Calculated properties

amorphous oxide with a metal composition of In:Ga:Zn = 1:2:1, O atom (bonded to 3 In at 2.07 to 2.12 Å), non-defective cell, melt-quench realization 1 by HSE06 on r²SCAN geometries (remark: such values missed their lab check; a learned potential made the glass) → ¹⁷O C_Q 5.32 MHz
a-InGaZnO4, O atom (bonded to 1 In and 3 Ga; 2.81 Å from the defect) at an O vacancy (charge 0; the missing O was bonded to 1 In, 1 Ga and 1 Zn; nearest metals Ga at 1.8 Å, In at 2.1 Å, Zn at 2.4 Å, Ga at 2.8 Å and Ga at 3.2 Å) by HSE06 on r²SCAN geometries (remark: such values missed their lab check; a learned potential made the glass; it may ionize in a larger cell) → ¹⁷O C_Q 2.87 MHz
amorphous In-Ga oxide (In:Ga = 3:1), O atom (bonded to 4 In at 2.16 to 2.34 Å), defect-free, quenched sample 4 by LAK on r²SCAN geometries (remark: such values missed their lab check; a learned potential made the glass; the sign means little, as η is near 1) → ¹⁷O C_Q 1.46 MHz
amorphous In-Ga-Zn oxide (In:Ga:Zn = 5:1:6), O atom (bonded to 2 In and 1 Zn; 2.91 Å from the defect) at interstitial H (charge -1; as a hydroxyl; nearest metals Zn at 2.3 Å, Zn at 2.4 Å, In at 2.7 Å, In at 2.7 Å and In at 3.1 Å) by LAK on r²SCAN geometries (remark: such values missed their lab check; a learned potential made the glass; metals trap two of the electrons, and in HSE06 such forms are almost never as stable as charge +1; includes a lasting rearrangement of the glass) → ¹⁷O C_Q -4.79 MHz
amorphous In-Ga-O with In:Ga = 1:1, O atom (bonded to 1 In and 2 Ga; 3.21 Å from the defect) at an O vacancy (charge +2; the missing O was bonded to 2 In and 1 Ga; nearest metals In at 2.1 Å, In at 2.7 Å, Ga at 3.0 Å, Ga at 3.1 Å and Ga at 3.2 Å) by HSE06 on r²SCAN geometries (remark: such values missed their lab check; a learned potential made the glass; includes a lasting rearrangement of the glass) → ¹⁷O C_Q 5.05 MHz
amorphous In-Ga-Zn oxide (In:Ga:Zn = 10:1:1), O atom (neighbours In at 2.11 Å (which has 6 O), In at 2.12 Å (4 O), In at 2.20 Å (5 O), In at 2.20 Å (6 O); 2.68 Å from the defect) at an O vacancy holding one H (charge +1; as H on metal; the missing O was bonded to 4 In; nearest metals In at 2.2 Å, In at 2.2 Å, In at 2.3 Å, In at 2.3 Å and In at 3.4 Å) by LAK on r²SCAN geometries (remark: such values missed their lab check; a learned potential made the glass) → ¹⁷O C_Q -1.89 MHz, electric field gradient asymmetry parameter 0.80
a-In2O3, O atom (bonded to 3 In at 2.23 to 2.25 Å), non-defective cell, melt-quench realization 4 by r²SCAN with semicore states (remark: such values missed their lab check; a learned potential made the glass) → ¹⁷O C_Q 2.96 MHz
amorphous In-Zn-O with In:Zn = 5:1, O atom (bonded to 4 In; 3.11 Å from the defect) at an O vacancy holding one H (charge +1; as H on metal; the missing O was bonded to 4 In; nearest metals In at 2.0 Å, In at 2.2 Å, In at 2.8 Å, In at 3.0 Å and In at 3.6 Å) by LAK on r²SCAN geometries (remark: such values missed their lab check; a learned potential made the glass) → ¹⁷O C_Q 2.20 MHz